La3Ta2N5Se2 (I4/mmm) / r2SCAN meta-GGA / distance between the nearest tantalum and nitrogen atoms 1.95 angstrom / distance between the nearest lanthanum and nitrogen atoms 2.68 angstrom / distance between the nearest tantalum and selenium atoms 2.89 angstrom